DFT results

Formula, Functional, Result
"Ge with 20% Si, doped with 10^17.8 cm⁻³ Al, grown at 600 °C with 10^−1 bar of hydrogen, annealed at 300 °C", our DFT code (r2SCAN), log10 of the hole concentration in cm⁻³ 17.82; supersaturation (μ − μ_sat) -0.731 eV
WS2 grown at 650 °C (anion share 0.8) with Nb at a doping level of 10^20.56 cm⁻³, VASP (PBEsol with hybrid band edges), log10 of the hole concentration in cm⁻³ 20.56; supersaturation (μ − μ_sat) 0.278 eV
GaAs grown at 900 °C (anion share 0.54) with Be at a doping level of 10^18.85 cm⁻³, HSE (33% exact exchange) defect energies in mass action, log10 of the hole concentration in cm⁻³ 18.85; log10 of the compensating charge concentration in cm⁻³ 14.15; supersaturation (μ − μ_sat) -0.655 eV
crystal of germanium grown at 800 °C with gallium impurities at a density of 10^19.92 cm⁻³, "HSE (25% exact exchange in Si, 33% in Ge) defect energies with mass action", log10 of the hole concentration in cm⁻³ 19.92; log10 of the solubility limit in cm⁻³ 20.64; supersaturation (μ − μ_sat) -0.470 eV